At the r2SCAN + T-matrix and Boltzmann transport level, substitutional F on the N site in zincblende boron nitride (1×10²⁰ cm⁻³ of defects in the +2 charge state, neglecting phonon-carrier scattering) (remark: this method missed its lab check on dopants that give free carriers) shows an average inverse relaxation time for phonon-defect scattering at 3 THz (mass term only) of 0.0036 ns⁻¹, an average inverse relaxation time for phonon-defect scattering at 4 THz (mass term only) of 0.012 ns⁻¹, an average inverse relaxation time for phonon-defect scattering at 6 THz (mass term only) of 0.065 ns⁻¹, an average inverse relaxation time for phonon-defect scattering at 8 THz (mass term only) of 0.23 ns⁻¹, an average inverse relaxation time for phonon-defect scattering at 12 THz (mass term only) of 1.8 ns⁻¹ and an average inverse relaxation time for phonon-defect scattering at 16 THz (mass term only) of 9.0 ns⁻¹.
According to HSE06, an O vacancy in a stack of amorphous HfO2 and amorphous SiO2 between TiN(001) electrodes with 1.7 more O per nm² (4.1 Å from the electrode's outer plane at interface 2 (with the amorphous SiO2), in the amorphous SiO2, at a site bonded to 2 Si, 8.6×10¹³ per cm²) (remark: one site in one model) has a Bader electron transfer from the defect to the electrode of 0.02 and a shortest distance between Si atoms across the vacancy of 2.40 Å.
At the r2SCAN+rVV10 on rescaled r2SCAN geometries level, H trapped at a vacancy of W in W2C [P-31m] (H next to 3 W and 1 C, including the vacancy's formation, H taken from H2 gas, removed W referred to the pure element) (remark: not checked against measurements) shows a solution energy E_sol excluding zero-point energy of 1.40 eV and a solution energy including r2SCAN zero-point energy of 1.46 eV.
At the DD-PBE0 level, one N atom replacing one O atom in a-Ga2O3 (site: O, original bonds: O–Ga 1.90 Å, O–Ga 1.90 Å, O–Ga 1.98 Å) (remark: a learned potential made the glass; not checked against measurements, and a related check on crystals missed; a single hole may be bound too weakly; one site in one model) shows a correlation energy U of 0.75 eV.
At the r²SCAN level, an O atom (bonded to 2 Ga and 1 Zn; 2.48 Å from the defect) at an O vacancy holding two H (charge 0; as two H on metals; the missing O was bonded to 1 In, 1 Ga and 2 Zn; nearest metals Ga at 1.8 Å, Zn at 2.0 Å, In at 2.2 Å, Zn at 2.3 Å and In at 3.6 Å) in amorphous InGaZnO4 quenched at 270 K/ps (remark: not checked against measurements; a learned potential made the glass; with the core hole its sign may differ) shows an initial-state chemical shift of the O 1s binding energy from its mean in the defect-free film of 0.48 eV and an O 1s BE shift (initial state only, same atom, defective minus pristine) of 0.01 eV.
According to PBEsol, wurtzite AlN alloyed with Y at 16.7% of the cation sites ((0001) growth plane, +2% biaxial strain, disorder represented by a single quasi-random Al40Y8N48 supercell) (remark: the same calculation in r2SCAN+rVV10 missed its lab check) has a kt2 (electromechanical coupling) of 16.9 %.
At the LC-ωPBE-D3(BJ)/SMD//B3LYP-D4 level, the aqueous Ga–Sb oxidation reaction between Br2 and the GaCl2(H2O)–SbH2 molecular cluster model of GaSb (stepwise oxidation mechanism, 3 additional explicit waters, etchant concentration 1 mol/L) (remark: this method missed its lab check; the change with temperature is unreliable; rough, as its top isn't a saddle; B3LYP-D4 and ωB97M-V disagree, so the saddle may be misplaced; the metal has fewer neighbors than in many solids, so may react far more easily than its film; the metal may hold too few waters; ωB97M-V's barriers on metals are below measured ones) shows a lg(k/s⁻¹) per bond from Eyring theory at 80 °C and c(etchant) = 1 mol/L of 7.5.
According to ωB97M-V/SMD//B3LYP-D4, the intermediate in the aqueous oxidation of the Si-Ge bond of SiH-Ge at a corner of a ten-atom cage cut from silicon and capped with H, as on a (111) face, with Si elsewhere (a cluster model of SiGe) by H2O2 (3 further explicit waters, etchant at 1 mol/L, multistep oxidation; at this point: adduct) has a WBI of the Si–Ge bond to the leaving group of 0.69, an intrinsic atomic orbital (IAO) charge on the Si center of 0.38 e, an intrinsic atomic orbital (IAO) charge of the departing germanium of -0.12 e and a Wiberg bond index of the newly formed Si–O bond of 0.35.
At the rev-vdW-DF2 level, SiN(CH3)2 adsorbed on Mo(321) shows a q_ads (Bader) of -0.44 e, a ΔΦ_ads at an area of 1.11 nm² per adsorbate of -0.62 eV and a harmonic ν_max of the adsorbate of 2999 1/cm.
According to optB88-vdW//rev-vdW-DF2, a (001)-oriented monoclinic CuAl surface [#12] (outer planes as cut: AlCu/Al/Cu/Cu at depths of 0.0/0.1/1.3/1.4 Å, axes: 12.1 × 4.1 × 6.9 Å) (remark: not checked against measurements) has an electron work function of 4.10 eV.
At the transition-state theory on RPBE with r2SCAN+rVV10's prefactor level, a single Ru adatom on Cu(111) with Ag in a quarter of its top layer (remark: not checked against measurements; the added element's arrangement is assumed) shows a k_hop per path along the easiest direction (T = 25 °C) of 2700 s⁻¹, a k_hop per path along the easiest direction (T = 100 °C) of 170000 s⁻¹, a k_hop per path along the easiest direction (T = 250 °C) of 2e+07 s⁻¹ and a k_hop per path along the easiest direction (T = 400 °C) of 2.8e+08 s⁻¹.
At the HSE06 level, substitutional Si on the In site in zincblende indium monoarsenide [#216] (remark: this method missed its lab check) shows a highest stable charge q of 1 e and a lowest stable net charge of 0.00 e.
At the PBEsol level, the jump of one solute Nb atom into a neighboring Ta vacancy in Ta [Im-3m] (2.86 Å jump with fractional vector 0.5, 0.5, 0.5) (remark: not checked against measurements) shows an energy barrier Eb of 0.61 eV.
At the r²SCAN level, Ga,Ta co-doped antipolar orthorhombic Pbca ZrO2 with 6.25% Ga and 6.25% Ta on the cation sites (stress-free, Zr28Ga2Ta2O64 SQS supercell, one configuration) (remark: not checked against measurements) shows a minimum pseudocubic lattice parameter of 5.017 Å, an intermediate pseudocubic lattice constant of 5.076 Å and a max(apc, bpc, cpc) of 5.242 Å.
At the scalar-relativistic r2SCAN level, a pair of neutral Na and La atoms in vacuum (lowest-energy electronic solution found, interaction potential in units of the bare nucleus–nucleus Coulomb energy) (remark: not checked against measurements; r2SCAN's free La atom has a configuration that isn't the lowest in CCSD(T)) shows a screening function Φ(R = 2.6 Å) of 3.78e-05 and a screening function Φ(R = 2.8 Å) of -5.9e-05.
At the scalar-relativistic r2SCAN level, a pair of neutral Se and In atoms in vacuum (lowest electronic state found, head-on collision, vs. center-of-mass energy) (remark: not checked against measurements) shows a closest-approach distance at 1000 eV of 0.659 Å and a closest-approach distance at 3000 eV of 0.4679 Å.
At the r2SCAN+rVV10 level, a free-standing (0001) film of 3 cation layers cut from wurtzite (P63mc) GaN (2×2 cell, with 3 × (OH⁻ added on the positive face and H⁺ added on the negative face) per 35 Å² cell) (remark: not checked against measurements) shows a cation layer 1–2 spacing (numbering from the +P face) of 2.590 Å and a cation layer 2–3 spacing (numbering from the +P face) of 2.600 Å.
According to PBEsol, polar orthorhombic Hf0.5Zr0.5O2 (space group 29) with a cation-site Sn fraction of 6.25% ((001) film, -2% biaxial strain, Hf15Zr15Sn2O64 SQS cell, single domain, axis 1 = long axis, axis 3 ∥ P (fluorite reference)) (remark: not checked against measurements) has a piezoelectric constant e33 of -0.94 C/m2, a piezoelectric constant e31 of -1.07 C/m2, a piezoelectric constant e32 of -1.65 C/m2, a piezoelectric constant e15 of -0.09 C/m2 and a piezoelectric constant e24 of 0.78 C/m2.
According to rev-vdW-DF2, SiBrI2(ads) on the mixed Si–Ti termination of C54-TiSi2(131) (unit cell edges a < b < c) (remark: this method missed its lab check; some starts fell apart, so it may be short-lived) has an E_f (vs. HBr(g), SiH4(g), HI(g), H2(g)) of -4.88 eV.
At the r2SCAN+rVV10 level, hexagonal carbon [#194] (graphitic lattice, [2-1-10] shear loading on (0001), otherwise stress-free) (remark: so low a stress is rough, and there may be a later peak) shows a shear stress based on instantaneous area at a shear strain γ of 10.9% of 0.29 GPa, a shear stress based on instantaneous area at a shear strain γ of 11.4% of 0.22 GPa, a shear stress based on instantaneous area at a shear strain γ of 12.2% of 0.22 GPa, a shear stress based on instantaneous area at a shear strain γ of 14% of 0.19 GPa and a shear stress based on instantaneous area at a shear strain γ of 17.5% of 0.07 GPa.
According to LAK on r2SCAN geometries, a Zn atom (bonded to 5 O; 2.62 Å from the defect) at an O vacancy holding one H (charge -1; as H on metal; the missing O was bonded to 1 In, 1 Ga and 1 Zn; nearest metals In at 2.2 Å, In at 2.6 Å, Ga at 3.3 Å, Zn at 3.6 Å and Ga at 3.8 Å) in amorphous In-Ga-Zn oxide (In:Ga:Zn = 2:1:1) (remark: such values missed their lab check; a learned potential made the glass; it may ionize in a larger cell; metals trap two of the electrons, and in HSE06 such forms are almost never as stable as charge +1; includes a lasting rearrangement of the glass) has a zinc-67 quadrupolar coupling C_Q of 22.7 MHz.
According to harmonic transition-state theory on optB88-vdW//rev-vdW-DF2, the elementary step CHC* + O* → C2* + OH* on Pt(111) (remark: the same calculation in rev-vdW-DF2 missed its lab check on barriers) has a log10(kf/s⁻¹) at 200 °C, per site at unit coverages of -1.5, a log10(kf/s⁻¹) at 300 °C, per site at unit coverages of 1.0, a log10(kf/s⁻¹) at 400 °C, per site at unit coverages of 2.9 and a log10 of the reverse reaction rate per site in s⁻¹ at unit coverages and 300 °C of 8.5.
According to CCSD(T)//ωB97X-D3(BJ), the gas-phase dissociative ionization e⁻ + GeF(NH2)2 → GeF(NH2)⁺ + NH2 + 2 e⁻ (remark: not checked against measurements) has a thermochemical threshold Eth(0 K) of 11.09 eV.
According to DD-PBE0, N-doped amorphous In-Ga-O (one N_O, In:Ga = 3:1) (first shell of the O site before the defect is introduced: Ga at 1.85 Å, In at 2.17, 2.31 and 2.32 Å) (remark: a learned potential made the glass; not checked against measurements, and a related check on crystals missed; one site in one model; includes a lasting rearrangement of the glass) has a (+1/-1) defect level below the bottom of the conduction band of 0.94 eV and a (+1/-1) defect level above the top of the valence band of 2.04 eV.
At the r²SCAN level, a Ga atom (bonded to 5 O; 3.08 Å from the defect) at interstitial H (charge -1; as a hydroxyl; nearest metals Ga at 2.3 Å, Zn at 2.8 Å, Ga at 3.0 Å, Ga at 3.1 Å and Ga at 3.1 Å) in a-Ga-Zn-O (cation ratio Ga:Zn = 5:1) (remark: not checked against measurements; a learned potential made the glass; metals trap two of the electrons, and in HSE06 such forms are almost never as stable as charge +1; without the cell's charged background, about 0.2 eV higher per unit of positive charge; with the core hole its sign may differ) shows an initial-state chemical shift of the Ga 1s binding energy from its mean in the defect-free film of -0.08 eV and a Ga 1s BE shift (initial state only, same atom, defective minus pristine) of -0.27 eV.
According to rev-vdW-DF2, Hf in place of one Rh atom 3.7 Å below the Rh(100) surface has a height of Hf relative to the top atomic plane of the clean surface of -3.72 Å, a Hf displacement from the ideal lattice site of 0.01 Å, a Hf–Rh nearest-neighbour distance of 2.72 Å, a Bader charge of the hafnium atom of 1.56 e and a maximum host-atom displacement of 0.10 Å.
According to DD-r2SCAN + one-dimensional multiphonon theory with HSE06 coupling, interstitial Mo in monoclinic HfO2 [P21/c] (net spin 1 μB at charge -1 and 0 μB at charge -2) (remark: the carrier changes its orbital on the way; such values missed their lab check badly, and real capture can be far faster) has a σn(T = 300 K) for direct multiphonon capture of an electron at a defect of charge -1 of 2.4e-16 cm².
At the LDA level, rutile-type TiO2 ((110) film clamped to the lattice of SnO2, space group Ima2, the ideal rutile cell's axes a ≤ b) (remark: the same calculation in PBEsol on the r2SCAN+rVV10 structure missed its lab check) shows a high-frequency dielectric constant along a of 7.02, an ion-clamped dielectric constant along b of 7.02 and a c-axis electronic dielectric constant of 6.90.
According to scalar-relativistic r2SCAN, a pair of neutral F and Cu atoms in vacuum (lowest-energy electronic solution found, interaction potential in units of the bare nucleus–nucleus Coulomb energy) (remark: not checked against measurements) has a screening function Φ(R = 0.45 Å) of 0.0825, a screening function Φ(R = 0.5 Å) of 0.0653, a screening function Φ(R = 0.6 Å) of 0.0424, a screening function Φ(R = 0.7 Å) of 0.0285, a screening function Φ(R = 0.8 Å) of 0.0193 and a screening function Φ(R = 0.9 Å) of 0.0126.
At the r²SCAN level, N on O's site in amorphous In-Ga-Zn oxide (In:Ga:Zn = 2:3:1) (charge -1, as a nitride ion, with N bonded to Ga at 1.88 Å, Zn at 1.91 Å, In at 2.13 Å, In at 2.20 Å) (remark: a learned potential made the glass) shows a highest harmonic LVM wavenumber of the defect in a rigid host of 694 1/cm and an AIM charge q(N) of that atom of -1.55 e.
According to RPBE on r2SCAN+rVV10 geometries, one tin atom on an unsupported, defect-free monolayer of 1T-SnS2 (remark: the same calculation in r2SCAN+rVV10 missed its lab check; may not be converged; the highest hop lies on one face, not in the crossing) has a relative energy of the permeation transition state (reference: isolated atom) of -0.47 eV.
At the optB88-vdW//rev-vdW-DF2 level, the reaction SiCl2OCH(CH2N(CH3)2)(CH3)* → dmap* + SiCl2* on Ni/Si-terminated NiSi(010) (axes b < a < c) (dmap: 1-dimethylamino-2-propoxide) (remark: the same calculation in rev-vdW-DF2 missed its lab check; the surface itself rearranges) shows an ETS − EIS, with the adsorbed reactant as initial state of 0.51 eV.